Calculated properties

TlAg2PO4 in No. 23 by DFT (r2SCAN) => average Bader volume of Tl 24.2 Å3, average Bader volume of Ag 18.5 Å3, average Bader volume of P 2.9 Å3, average Bader volume of O 13.6 Å3
Pb4HgCl8 in C2/m by r²SCAN+rVV10 => average Bader volume of Pb 24.2 Å3, average Bader volume of Hg 40.4 Å3, average Bader volume of Cl 32.0 Å3
Sr2TiO4 in No. 14 by DFT (r2SCAN) => average Bader volume of Sr 17.0 Å3, average Bader volume of Ti 8.2 Å3, average Bader volume of O 16.5 Å3
CaTiN2 in No. 59 by DFT (r2SCAN) => average Bader volume of Ca 13.0 Å3, average Bader volume of Ti 7.8 Å3, average Bader volume of N 16.3 Å3
Pd6Ag5Bi in No. 65 by DFT (r2SCAN) => average Bader volume of Pd 16.8 Å3, average Bader volume of Ag 16.0 Å3, average Bader volume of Bi 18.8 Å3
NaCeSiS4 in No. 11 by DFT (r2SCAN) => average Bader volume of Na 10.5 Å3, average Bader volume of Ce 20.2 Å3, average Bader volume of Si 5.4 Å3, average Bader volume of S 32.4 Å3
Ca2CoIr3 in No. 166 by DFT (r2SCAN) => average Bader volume of Ca 12.1 Å3, average Bader volume of Co 13.6 Å3, average Bader volume of Ir 21.8 Å3
Na2AgYI6 in No. 146 by r²SCAN+rVV10 => average Bader volume of Na 9.9 Å3, average Bader volume of Ag 27.4 Å3, average Bader volume of Y 16.0 Å3, average Bader volume of I 51.7 Å3
CaY3Mn4Si4 in No. 99 by DFT (r2SCAN) => average Bader volume of Ca 14.0 Å3, average Bader volume of Y 17.5 Å3, average Bader volume of Mn 14.3 Å3, average Bader volume of Si 27.9 Å3
Li2PbGeSe4 in Cm by DFT (r2SCAN) => average Bader volume of Li 4.0 Å3, average Bader volume of Pb 27.2 Å3, average Bader volume of Ge 14.9 Å3, average Bader volume of Se 36.2 Å3
ordered Mg0.5Cd0.5Te in No. 115 by r²SCAN+rVV10 => average Bader volume of Mg 7.6 Å3, average Bader volume of Cd 24.5 Å3, average Bader volume of Te 51.9 Å3
C13H16N2O2S in P-1 by r²SCAN+rVV10 => average Bader volume of C 9.1 Å3, average Bader volume of H 6.1 Å3, average Bader volume of O 17.4 Å3, average Bader volume of N 13.1 Å3, average Bader volume of S 30.3 Å3
BaCu2Ge2 in No. 129 by DFT (r2SCAN) => average Bader volume of Ba 24.5 Å3, average Bader volume of Cu 16.2 Å3, average Bader volume of Ge 21.7 Å3
Pd5Pt4Si4 in No. 87 by DFT (r2SCAN) => average Bader volume of Pd 15.6 Å3, average Bader volume of Pt 17.9 Å3, average Bader volume of Si 9.6 Å3
CaCu8In3 in R3m by DFT (r2SCAN) => average Bader volume of Ca 12.1 Å3, average Bader volume of Cu 14.0 Å3, average Bader volume of In 19.0 Å3
RbGa3P6O20 in No. 20 by DFT (r2SCAN) => average Bader volume of Rb 27.7 Å3, average Bader volume of Ga 7.3 Å3, average Bader volume of P 2.8 Å3, average Bader volume of O 16.3 Å3